* alpha-cristobalite SiO2 (101) surface carrying 4.9 × 10¹⁴ single silanols/cm², loss peak (mostly the O-H stretch of OH bonded to Hf; the higher in wavenumber of 2 such) in the infrared difference spectrum (after less before, reacting groups only, field normal to the surface, 20 cm-1 line width) of the step Hf-O-H* + Zr(NMe2)4 → Hf-O-Zr(NMe2)3* + HNMe2 (earlier: HfCl4 binds at O-H and loses Cl as HCl, then H2O replaces the grafted group's Cl with OH, releasing HCl (three times)), 1.6 nm² cell: r2SCAN+rVV10 (remark: not checked against measurements; the product may have lower forms) infrared intensity lost (per cell, as that of one line of the same height) 100 km/mol